Simulation summary

r²SCAN run on Ta substituting for Sc at the Σ3 (112)[1-10] symmetric tilt grain boundary in L1_2 Al3Sc, Sc substitutional site, 0.9 Å off the boundary plane, 1 solute/1.64 nm² (remark: not checked against measurements) finished: segregation energy E_seg (zero: solute substituting in bulk Al3Sc, negative: bound) = -0.19 eV